First-principles data

LaYCo2O6 in R32 | CHGNet 0.3.0 (machine-learned potential) (remark: doubtful: the cell and its end members may not have kept one structure) | alloy formation enthalpy from the R-3c parent compounds LaCoO3 and YCoO3: 7.534 meV atom⁻¹